{"formula": "O-modified TiN(100) (8.4 O nm⁻² added to the bare surface)", "case": "recoil ejection of TiO from the surface, outward-normal kick to the whole TiO group incl. shared ligands, 5 Ti-N and 1 O-Ti bonds to the surface, Ti 1.80 Å below the highest atom, 0.71 nm² cell, 0 K", "xc": "r2SCAN molecular dynamics", "remark": "not checked against measurements", "est. post-escape outward K.E. of TiO (recoil energy 13.85 eV) [eV]": 0.41, "est. post-escape outward K.E. of TiO (recoil energy 14.61 eV) [eV]": 1.44}